Computed values

Task: estimate the r2SCAN+rVV10 result for N(O) substitutional point defect at the 180° domain wall with (100) wall plane in FE orthorhombic Pca2_1 Hf0.5Zr0.5O2 (with the tetragonal pattern reversed and the polar layers in register, cations ordered in planes that alternate along c, charge -1, defect at (0.25, 0.75, 0.25) of the non-polar parent's cell, 3-fold O site, one defect per 51 Å² of wall).
Answer: shortest bond of N (at its best place at the wall) 2.01 Å, Bader charge of N (at its best place at the wall) -1.70 e, shortest bond of N (in its preferred domain) 2.01 Å and Bader charge of N (in its preferred domain) -1.69 e